Simulation summary

Our DFT code (PBEsol) run on Si: silicon with 2 C and 1 O added, and 2 Si removed, structure a6b3d6 finished: energy relative to the starting structure = -1.64 eV
HSE (33% exact exchange) defect energies in mass action run on GaP with a GaAs content of 35% and zinc doping of 10^19.3 cm⁻³, for a growth temperature of 1000 °C and an anion share of 0.45 (remark: in holes, at the solubility limit) finished: log10 of the doping limit in cm⁻³ = 19.71
r2SCAN meta-GGA run on BaH6Li2Ra [P63/mmc] finished: magnetic moment = 0.00 μB per atom
r2SCAN meta-GGA run on GeIrTi (111) [Pnma] finished: surface energy = 1.88 J m-2
r2SCAN meta-GGA run on SmPdAu2 [Pmn21] (remark: 4f moments left out) finished: magnetic moment = 0.00 μB per atom
r2SCAN+rVV10 run on Cd2Cl6Hg (0001) [R-3m], same orientation, cut at a different position (remark: perhaps lowered by a distortion) finished: surface energy = 0.10 J m-2
r2SCAN meta-GGA run on LiCaRu4As4 [P4mm] finished: magnetic moment = 0.00 μB per atom
HSE06 defect energies with mass action run on solid solution of 10 mol% MoSe2 in MoTe2, Nb-doped at a level of 10^20.2 cm⁻³, grown under hydrogen (10^−0.5 bar, 800 °C, anion share 0.6) and thermally annealed at 650 °C (remark: in holes, at the solubility limit) finished: log10 of the doping limit in cm⁻³ = 21.06
Our DFT code (PBEsol) run on Ru: the Ru(0001) surface with 1 N, 1 O, 1 Ru and 1 H added, structure ed7a19 finished: energy relative to the starting structure = -1.54 eV
VASP (PBEsol with hybrid band edges) run on WS2 containing 10^20.43 Nb atoms/cm³, grown at 650 °C and anion richness 0.85 (0 = anion-poor, 1 = anion-rich) finished: log10 of the hole concentration in cm⁻³ = 20.43, thermodynamic supersaturation = 0.184 eV
DFT (PBE) run on In2Pt [I4/mcm] finished: formation energy per atom = -0.39 eV atom⁻¹
DFT (PBE) run on LaPt [P63/mmc] finished: formation energy per atom = -1.12 eV atom⁻¹; vs experiment: LaPt (Cmcm): formation enthalpy -199 kJ/mol (298 K, high temperature calorimetry)
a learned potential, on a structure that the potential relaxed and DFT didn't run on Y2NiBr [Pnma] finished: MLIP-relaxed volume (no DFT relaxation) = 25.04 A^3/atom, MLIP formation energy (MLIP-relaxed structure, no DFT relaxation) = -0.896 eV atom⁻¹, machine-learned force field energy above the hull of competing phases (MLFF-optimised geometry, not optimised by DFT) = 70 meV per atom
r2SCAN meta-GGA run on CdTe2Zn [I-42d] finished: magnetic moment = 0.00 μB per atom
DFT (PBE) run on As2KRh5Zr [P4/mmm] finished: cell volume per atom = 19.0 A^3/atom
r2SCAN+rVV10 run on HfS3 [P21/m] finished: theoretical density = 5.58 g/cm³, energy above the convex hull of competing phases = -39 meV per atom, cohesive energy per atom = 5.37 eV atom⁻¹; vs experiment: density 5.7 g/cm³